Computed values

crystal; symmetry; system; theory; remark; result
CsHgF; #129; -; PET-MAD-S 1.6 (machine-learned potential); -; lowest optical phonon frequency at Γ (imaginary shown as negative) 20.23 1/cm
Li3NbO4; #139; at 6 GPa; PBEsol; -; calculated Eg 1.16 eV
CdZn2Se3; #44; at 4 GPa; vdW-DF-C09; -; atomic volume 23.4 A^3/atom
CoMn2Ni; #123; -; PBEsol; not the ground state; "polycrystalline P-wave velocity 8.121 km s⁻¹; transverse wave speed cT in a polycrystalline solid 4.083 km s⁻¹; elastic Debye temperature θD 627.1 K"